{"formula": "Ge2 Ir1 Ti6", "sg": "#189", "case": "recoil-free γ-ray resonance absorption by iridium-193", "xc": "DFT-r2SCAN", "iridium quadrupole splitting Δ [mm/s]": 7.38, "zz component of the Ir electric-field-gradient tensor in its principal axis system [×10²¹ V/m²]": 47.9, "Ir quadrupolar asymmetry parameter ηQ": 0.00}
{"formula": "Au1 Hf2 Ni2 Zn3 Zr1", "sg": "#38", "case": "recoil-free γ-ray resonance absorption by gold-197", "xc": "DFT-r2SCAN", "gold quadrupole splitting Δ [mm/s]": 1.83, "zz component of the Au electric-field-gradient tensor in its principal axis system [×10²¹ V/m²]": 17.2, "Au quadrupolar asymmetry parameter ηQ": 0.12}
{"formula": "Al2 Ir1 La1", "sg": "#166", "case": "recoil-free γ-ray resonance absorption by iridium-193", "xc": "DFT-r2SCAN", "iridium quadrupole splitting Δ [mm/s]": 0.70, "zz component of the Ir electric-field-gradient tensor in its principal axis system [×10²¹ V/m²]": 4.55, "Ir quadrupolar asymmetry parameter ηQ": 0.00}
{"formula": "K2AuTlO", "sg": "P21/m", "case": "197Au Mössbauer spectrum", "xc": "r2SCAN+rVV10", "gold quadrupole splitting Δ [mm/s]": 1.30, "zz component of the Au electric-field-gradient tensor in its principal axis system [×10²¹ V/m²]": 12.2, "Au quadrupolar asymmetry parameter ηQ": 0.08}